DFT results

compound & symmetry & case & functional & remark & result \\
\hline
a Si dangling bond (backed by three C) near the interface of Al2O3 on 4H-SiC(0001) & - & 0.8 Å into the 4H-SiC from interface 1, the Si face, (0001), of 4H-SiC against Al2O3, total charge +1, reaction: Si-H + H on an anion → bare Si + H2 & r2SCAN + harmonic transition-state theory & one path at one site in one model; only H's modes are counted, with one too many at the saddle; no tunnelling; the same calculation in HSE06 missed its lab check & kH/kD for the forward reaction at 125 °C 2.6; kH/kD for the forward reaction at 400 °C 1.6 \\
Lu2MgGe2 & P4/mbm, tetragonal & r²SCAN geometry & LAK + Boltzmann transport with a constant relaxation time & the same calculation in r2SCAN missed its lab check on Hall coefficients for a constant mean free path & ordinary RH (B ∥ a, B → 0, 295 K) -1.09 ×10⁻¹⁰ m³/C; low-field ordinary Hall coefficient RH at 295 K for B ∥ c 15.0 ×10⁻¹⁰ m³/C; directionally averaged low-field Hall coefficient R0 at T = 295 K 4.29 ×10⁻¹⁰ m³/C \\
H-covered Si(110) & - & neutral As atom on Si's site, 1.25 nm² cell & rev-vdW-DF2//r2SCAN+rVV10 & r2SCAN+rVV10 missed its lab check & E(top layer) − E(layer 6) 0.42 eV; E(layer 2) − E(layer 6) 0.10 eV; segregation energy from the sixth atomic layer to the third atomic layer, negative if favourable 0.03 eV; segregation energy from the sixth to the fourth atomic layer, negative if favourable 0.00 eV; segregation energy from the sixth atomic layer to the top atomic layer, with that site's H gone to the gas as ½ H2 (negative if favourable) -0.94 eV \\
α-cristobalite SiO2(101) with 4.9 single silanols per nm² & - & N atom (in C9H16HfN2; bonded to 2 C and Hf; accepting an H bond from O) of the adsorbed product of the step O-Hf(C5H5)(NMe2)2* + H → O-Hf(C5H5)(NMe2)(NMeCH2)* + H2 (earlier: HfCp(NMe2)3 binds at O-H and loses NMe2 as HNMe2), coverage 0.61 per nm² & r2SCAN on r2SCAN+rVV10 geometries & the product may have lower forms & Bader charge on N in the ground state -1.30 e; atoms-in-molecules (AIM) charge on N with the core vacancy present and its charge counted -1.21 e; number of electrons gained by the adsorbate on core-hole formation from Bader analysis, which overestimates the charge transfer 0.14 \\
bare Ru(0001) & - & C atom (bonded to H and 2 C, and to 3 Ru of the surface; one of 2 alike) of intact adsorbed MgCp2, coverage 0.99 per nm² & r2SCAN ΔSCF on r2SCAN+rVV10 geometries & not checked against measurements; partly dissociated, with a bond stretched by over 18% & core-level C 1s binding-energy shift (relative to C bonded to H, 2 C and Mg in gaseous MgCp2, after adding the adsorbate-free surface's work function) 0.01 eV; initial-state part of the C 1s shift (relative to C bonded to H, 2 C and Mg in gaseous MgCp2, after adding the adsorbate-free surface's work function) 2.80 eV; final-state (screening) part of the C 1s shift (relative to C bonded to H, 2 C and Mg in gaseous MgCp2, after adding the adsorbate-free surface's work function) -2.79 eV \\
hydrolysis of the Ge–O bond in the GeO2 cluster model Ge(OH)3-OGeH3 by H2O in aqueous solution & - & 3 additional explicit water molecules, pure water, associative mechanism & ωB97M-V/SMD//B3LYP-D4 & this method missed its lab check & effective activation Gibbs energy at 25 °C (maximum rise above the lowest preceding minimum, reactants included) 66.4 kJ mol⁻¹; log10 of the reaction rate per bond in 1/s from the Eyring equation for pure water at 25 °C 1.2 \\
GeSi3 & P-4m2, tetragonal & Nb_{Ge}, chemically ordered alloy & DD-RSH-CAM & - & shortest Nb–Si separation, defect charge +1 2.44 angstrom; displacement of Nb from the lattice site in charge state +1 0.89 angstrom; shortest Nb–Si separation, defect charge 0 2.46 angstrom; displacement of Nb from the lattice site in charge state 0 0.59 angstrom; shortest Nb–Si separation, defect charge -1 2.48 angstrom; displacement of Nb from the lattice site in charge state -1 0.03 angstrom \\
polar Pca2_1 HfO2(001) slab between the (111) faces of two aluminum electrodes shorted together & - & 8 cation monolayers, single-domain state, abrupt contacts to face-centred cubic Al strained onto the film, P defined relative to centrosymmetric cubic fluorite & LDA on r2SCAN+rVV10 geometries & the same calculation in HSE06 missed its lab check; the electrode is strained by up to 7.3% & electron injection barrier at the electrode from which the polarization points away 1.42 eV; electron injection barrier at the electrode to which the polarization points 1.48 eV; p-type SBH (polarization away from the interface) 2.87 eV; Schottky barrier for holes ΦBp (P toward the contact) 2.80 eV \\
single Ti atom adsorbed on the Cu(111) surface at a biaxial tensile strain of 1.5% & - & - & transition-state theory on PBEsol with r2SCAN+rVV10's prefactor & not checked against measurements; only a scale, as the barrier is under 3 kT & per-path rate constant for hopping in the lowest-barrier direction at 25 °C 8.1e+11 s⁻¹; per-path rate constant for hopping in the lowest-barrier direction at 100 °C 9.6e+11 s⁻¹; per-path rate constant for hopping in the lowest-barrier direction at 250 °C 1.2e+12 s⁻¹; per-path rate constant for hopping in the lowest-barrier direction at 400 °C 1.3e+12 s⁻¹ \\
gaseous [Sc(iPr)3]2 & - & - & PBE0-D3(BJ) & - & molecular dipole 0.36 D; HOMO level -5.66 eV; calculated HOMO/LUMO gap, ΔEH-L 5.06 eV; E_ZPE 1446.0 kJ mol⁻¹; standard molar entropy S°_m(298 K) 847 J/(mol K); harmonic frequency of the strongest IR band 2981 cm^-1 \\
2H-WSe2 & P63/mmc, hexagonal & (N_{Se}–V_{Se}) defect complex, 2H polytype, experimental lattice constants, charge state -1 & r2SCAN meta-GGA & such values missed their lab check, which had only other elements; the ground state's spin is unsure & W 4f XPS binding energy shift from the pristine host (initial-state approximation, one atom 3.5 Å away from the defect center) -0.43 eV; W 4f XPS binding energy shift from the pristine host (initial-state approximation, one atom 3.6 Å away from the defect center) -0.29 eV; Se 3d XPS binding energy shift from the pristine host (initial-state approximation, one atom 3.6 Å away from the defect center) -0.35 eV; initial-state contribution to the Se 3d XPS binding-energy shift from the pristine crystal, averaged over 2 atoms 4.2 Å from the defect centre -0.33 eV; initial-state contribution to the Se 3d XPS binding-energy shift from the pristine crystal, averaged over 2 atoms 4.3 Å from the defect centre -0.39 eV; Se 3d XPS binding energy shift from the pristine host (initial-state approximation, one atom 4.8 Å away from the defect center) -0.33 eV \\
clean m-ZrO2(-111) & - & surface Zr atom (bonded to 6 O, and to O of the adsorbate; 1.4 Å below the adsorbate-free surface's top heavy atom; one of 3 alike) beside intact adsorbed Mo(CO)6, coverage 0.75 × 10¹⁴ cm⁻² & PBEsol ΔSCF on r2SCAN+rVV10 geometries & its lab check passed, but had no case like this; less sure, as electrons probably drifted into a level that the hole pulls down; less sure for a transition metal in a compound & ΔEB(Zr 3d5/2) relative to the substrate line 0.01 eV \\